Simulation summary

r²SCAN run on rhombohedral CsBa3Ir6O19 (R3) finished: volume per atom = 14.7 Å³/atom
r2SCAN+D4 run on monoclinic Lu6Y4Te15 (C2/m) finished: volume per atom = 34.0 Å³/atom
LDA run on (211)-oriented cubic Mg3Cu2 surface (P4132) finished: WF = 3.76 eV
r2SCAN+rVV10 run on (111)-oriented cubic Ti2MoHg surface (Fm-3m) finished: WF = 4.01 eV